DFT results

formula, system, theory, remark, result
amorphous InGaZnO_x (In/Ga/Zn molar ratio 1/3/6), "Zn atom (bonded to 4 O and 1 H; to 5 O without the defect; 1.68 Å from the defect) at an O vacancy holding two H (charge 0; as two H on metals; the missing O was bonded to 1 Ga and 3 Zn; nearest metals Ga at 1.9 Å, Zn at 2.0 Å, Zn at 2.0 Å, Zn at 2.3 Å and Ga at 3.4 Å)", r²SCAN, not checked against measurements; a learned potential made the glass; with the core hole its sign may differ, initial-state Zn 1s binding-energy shift (relative to its element's mean in the defect-free film) 0.51 eV; initial-state Zn 1s binding-energy shift (relative to the same atom without the defect) 0.12 eV
gas-phase dissociative ionization e⁻ + RuMe4 → RuMe3⁺ + CH3 + 2 e⁻, -, B2GP-PLYP-D3(BJ)//ωB97X-D3(BJ), not checked against measurements, thermochemical threshold energy at 0 K 10.03 eV
amorphous InGaZnO4 (cooled at 270 K/ps), "O atom (bonded to 2 In, 1 Ga and 1 Zn; 2.93 Å from the defect) at interstitial H (charge -1; as H on metal; nearest metals Zn at 1.6 Å, In at 1.9 Å, Zn at 2.9 Å, In at 3.1 Å and Ga at 3.2 Å)", r²SCAN, "not checked against measurements; a learned potential made the glass; usually not the lowest form at this charge; without the cell's charged background, about 0.2 eV higher per unit of positive charge; with the core hole its sign may differ", initial-state O 1s binding-energy shift (relative to its element's mean in the defect-free film) -0.05 eV; initial-state O 1s binding-energy shift (relative to the same atom without the defect) -0.10 eV
gaseous RhBr2⁺, "triplet, cation of: rhodium dibromide", ωB97M-V//ωB97X-D3(BJ), a ground state's spin is unsure, electronic energy of the quintet relative to the triplet 0.21 eV